Cr₄TaTi [F4̄3m, No. 216], Nb replacing Ti, on 1 of 4 sublattice sites by PET-MAD-S 1.6 (machine-learned potential) → substitution energy 0.22 eV
Cu₃Ni₂Y₂ [C2/m, No. 12] by HSE → density of states within about 0.4 eV of the Fermi level 0.415 states/eV per atom